## pristine monoclinic ZrO₂(1̄11), F atom (bonded to 2 Zr of the surface) of reacted ClF3 (split into ClF (on O and Zr) and 2 × F (on Zr)), coverage 0.75 per nm²
r2SCAN ΔSCF on r2SCAN+rVV10 geometries results
remark: not checked against measurements; other products may be lower
core-level F 1s binding-energy shift relative to F bonded to Cl in gaseous ClF₃, a mean over 3 such atoms: -3.54 eV
initial-state F 1s core-level shift vs. F bonded to Cl in gas-phase ClF₃, averaged over 3 such atoms: -2.20 eV
core-hole screening (final-state) term of the F 1s shift relative to F bonded to Cl in gaseous ClF₃, a 3-atom average: -1.34 eV